crystal, symmetry, theory, average Bader volume of Pd [Å³], average Bader volume of Ag [Å³], average Bader volume of Au [Å³]
Pd3Ag6Au2, P-1, r²SCAN, 16.6, 15.9, 18.5